Computed values

Crystal & System & Theory & Remark & Result \\
\hline
a Ge dangling bond (backed by three Si) near the interface of SiO2 on relaxed Si0.75Ge0.25(001) & 0.6 Å into the Si0.75Ge0.25 from interface 2 & TASK & one site in one model; the same calculation in HSE06 failed its lab check on Si and SiC & U_eff (q = 0) 0.96 eV \\
aqueous cleavage of the Al-N bond of Al(OH)2(H2O)-NHAl(OH)2(H2O) (a cluster model of AlN) by H2O2 (keeping its O-O bond) & microsolvated by 3 extra waters, 1 mol/L etchant, metal binds the entering ligand first & ωB97M-V/SMD//B3LYP-D4 & this method missed its lab check; includes the metal's uptake of water; the metal may hold too few waters; forms with a further bridge, which can be much lower, were left out & relative Gibbs energy of the pre-reactive complex (25 °C, separated reactants as zero) -1.1 kJ mol⁻¹; Gibbs free energy of the first transition state (Al-O bond formation) relative to the separated reactants at 25 °C 16.4 kJ mol⁻¹; G$_{rel}$ of the 1st intermediate (intact bond, new metal-bound group other than H2O, T = 25 °C, referenced to separated reactants) 7.4 kJ mol⁻¹; Gibbs free energy change from the isolated reactants to the second transition state (involving 2 H transfers) at 25 °C 16.2 kJ mol⁻¹; Gibbs free energy of the second intermediate (bond intact, new non-water ligand on the metal) relative to the separated reactants at 25 °C 8.6 kJ mol⁻¹; Gibbs free energy of TS3 (Al-N bond cleavage and H transfer) relative to the separated reactants at 25 °C 54.6 kJ mol⁻¹ \\
low-density a-InGaZnO$_{4}$ model with ρ = 4.75 g·cm⁻³ & O atom (bonded to 2 In, 1 Ga and 1 Zn; 3.42 Å from the defect) at an O vacancy (charge 0; the missing O was bonded to 1 In and 2 Ga; nearest metals Ga at 1.5 Å, In at 1.9 Å, Ga at 2.7 Å, Zn at 3.2 Å and Zn at 3.3 Å) & HSE06 on r2SCAN geometries & such values missed their lab check; a learned potential made the glass & electric quadrupole coupling constant C_Q of the O-17 nucleus 3.96 MHz \\
a free-standing (001) film of 4 cation layers cut from polar orthorhombic (Pca21) Hf0.5Zr0.5O2 & polar axis c, Hf and Zr in alternate planes, with 2 H2O taken up on each face per 26 Å² cell, faces named by its polarization as cut & LDA on r2SCAN+rVV10 geometries & not checked against measurements; the film left that phase as it relaxed, and what it became depends on the search & slab energy in excess of the bulk crystal and free H$_{2}$O at 0 K, divided by the total area of both surfaces -0.566 J/m2; E$_{form}$ from bulk monoclinic P21/c and free molecular H$_{2}$O at 0 K -189.6 meV per cation \\